DFT results

gaseous ZrCl3(StBu) was studied in PBE0-D3(BJ), where its dipole moment equals 3.13 D, its HOMO energy equals -7.60 eV, its calculated HOMO-LUMO gap equals 4.96 eV, its zero-point energy equals 334.2 kJ/mol, its standard entropy at 298 K equals 498 J/(mol K) and its harmonic wavenumber of the strongest infrared band equals 421 cm-1.
a neutral Al atom interacting with a neutral Nb atom in vacuum (positive sign corresponds to δ+ on Nb, lowest electronic state obtained) was studied in scalar-relativistic r²SCAN, where its dipole moment (1.1 Å apart) equals 2.12 D, its dipole moment (1.2 Å apart) equals 2.34 D, its dipole moment (1.3 Å apart) equals 2.62 D, its dipole moment (1.4 Å apart) equals 3.35 D, its dipole moment (1.5 Å apart) equals 3.28 D and its dipole moment (1.6 Å apart) equals 3.09 D.